First-principles data

| Formula | Symmetry | System | Method | Remark | Total energy relative to the FM-initialised calculation [meV per Ni atom] |
|---|---|---|---|---|---|
| Ni$_{3}$SO$_{6}$ | No. 146 | AFM stacking of FM (10$\bar{1}$0) layers | DFT-r2SCAN | doubtful: it includes the strain energy of another functional's geometry | 26.93 |